Calculated properties

r2SCAN run on Al5W [P6322, #182], Fe_W, on 1 of 6 sublattice sites finished: electronic DOS in a window of about ±0.4 eV centered on the Fermi energy = 0.229 states/eV per atom
PBEsol run on V2Nb2B3 [C2/m, #12] finished: electronic DOS in a window of about ±0.4 eV centered on the Fermi energy = 0.468 states/eV per atom, polycrystalline shear modulus in the Voigt-Reuss-Hill approximation = 121.3 GPa, Young's modulus E in the Hill approximation = 301.7 GPa, Poisson's ratio (Hill) = 0.243, polycrystalline longitudinal elastic wave velocity vl = 7.526 km/s, transverse wave speed cT in a polycrystalline solid = 4.384 km/s
r2SCAN run on ScFe4Si2 [P42/mnm] (remark: doubtful: it relaxed to a cell whose proportions differ from the given one's by over 8%) finished: electronic DOS in a window of about ±0.4 eV centered on the Fermi energy = 0.598 states/eV per atom, spin polarisation in the vicinity of the Fermi level = -23.02 %, highest spin magnetic moment among all atomic sites = 2.537 μ_B
PBEsol run on Fe3Te8 [R-3, #148] finished: electronic DOS in a window of about ±0.4 eV centered on the Fermi energy = 0.709 states/eV per atom, spin polarisation in the vicinity of the Fermi level = -24.85 %, highest spin magnetic moment among all atomic sites = 0.466 μ_B
r²SCAN+D3(BJ) run on Mo3TiS5Se3 [Cm, #8], neutral Se_S (site 2 of 5), 24-atom supercell finished: electronic DOS in a window of about ±0.4 eV centered on the Fermi energy = 0.273 states/eV per atom
r2SCAN run on GaMg2Ge [P21/m, #11], neutral Vac_Ge, 32-atom supercell finished: electronic DOS in a window of about ±0.4 eV centered on the Fermi energy = 0.240 states/eV per atom
HSE06 run on Y2V2O7 [Fd-3m], Fe substituting for V, 1 in 8 (remark: doubtful: the run may have ended in a false, metastable or unconverged electronic or spin state) finished: electronic DOS in a window of about ±0.4 eV centered on the Fermi energy = 0.094 states/eV per atom, spin polarisation in the vicinity of the Fermi level = 100 %
r²SCAN+D3(BJ)-ATM run on BiCu3S4 [Pmn21, #31], Mo_Bi, on 1 of 4 sublattice sites finished: electronic DOS in a window of about ±0.4 eV centered on the Fermi energy = 0.533 states/eV per atom
r2SCAN run on Al8PtNi3Ru4 [I4/mmm, #139] finished: electronic DOS in a window of about ±0.4 eV centered on the Fermi energy = 0.229 states/eV per atom, ΔE_mix vs. P4/mmm RuPtAl2 and P4/mmm RuNiAl2 = -1.244 meV atom⁻¹
r²SCAN+SOC run on SrCu4As2 [P42/mnm] finished: electronic DOS in a window of about ±0.4 eV centered on the Fermi energy = 0.226 states/eV per atom
rVV10 run on 1T-PtSe2 [P-3m1], neutral N interstitial, 27-atom cell finished: electronic DOS in a window of about ±0.4 eV centered on the Fermi energy = 0.263 states/eV per atom
r²SCAN+D3(BJ)-ATM run on ordered Hf0.2Ti0.8Te2 [P-3m1, #164] finished: electronic DOS in a window of about ±0.4 eV centered on the Fermi energy = 0.445 states/eV per atom
WC run on fluorite-type Sn2Pt finished: electronic DOS in a window of about ±0.4 eV centered on the Fermi energy = 0.378 states/eV per atom
PBEsol run on Mg2NiAu4 [I4/mmm] finished: electronic DOS in a window of about ±0.4 eV centered on the Fermi energy = 0.312 states/eV per atom
rev-vdW-DF2 run on LaIr3Pt2 [P6/mmm], neutral La vacancy, 36-atom cell finished: electronic DOS in a window of about ±0.4 eV centered on the Fermi energy = 0.950 states/eV per atom
PBEsol run on Hf2Co6B [P4/mmm], neutral Co-on-Hf antisite, 36-atom cell finished: electronic DOS in a window of about ±0.4 eV centered on the Fermi energy = 0.891 states/eV per atom, spin polarisation in the vicinity of the Fermi level = -45.14 %, net spin magnetic moment per cell = 15.9 μ_B, highest spin magnetic moment among all atomic sites = 2.081 μ_B
AM05 run on LaAuZnAs2 [P3m1], In substituting for Zn, 1 in 9 (remark: doubtful) finished: electronic DOS in a window of about ±0.4 eV centered on the Fermi energy = 0.219 states/eV per atom
r2SCAN run on Rh2La5Ge [Fmmm, #69] finished: electronic DOS in a window of about ±0.4 eV centered on the Fermi energy = 0.850 states/eV per atom
HISS run on InZn3Ca4 [I4/mmm, #139], neutral Ca_In, 32-atom supercell finished: electronic DOS in a window of about ±0.4 eV centered on the Fermi energy = 0.531 states/eV per atom
r²SCAN+SOC run on Sn6InCuAu4 [R3, #146], Pt_Au (site 1 of 4), on 1 of 8 sublattice sites finished: electronic DOS in a window of about ±0.4 eV centered on the Fermi energy = 0.366 states/eV per atom
rev-vdW-DF2 run on HgCs [P-1, #2], Zn_Hg (9-fold site), on 1 of 16 sublattice sites finished: electronic DOS in a window of about ±0.4 eV centered on the Fermi energy = 0.726 states/eV per atom
HSE06 run on Co2FeCr3Y2C2 [Fmmm, #69] (remark: not the ground state; doubtful: the cell isn't fully relaxed) finished: electronic DOS in a window of about ±0.4 eV centered on the Fermi energy = 0.269 states/eV per atom, spin polarisation in the vicinity of the Fermi level = -4.08 %, highest spin magnetic moment among all atomic sites = 3.169 μ_B, ΔE_mix vs. P4/mmm YFe2CoC and P4/mmm YCr2CoC = 17.04 meV atom⁻¹
PBEsol run on Ag2MgBa4 [P63/mmc, #194], Au_Ag, on 1 of 12 sublattice sites finished: electronic DOS in a window of about ±0.4 eV centered on the Fermi energy = 0.937 states/eV per atom
AM05 run on AgFeZr4 [P4/mcc, #124] finished: electronic DOS in a window of about ±0.4 eV centered on the Fermi energy = 1.222 states/eV per atom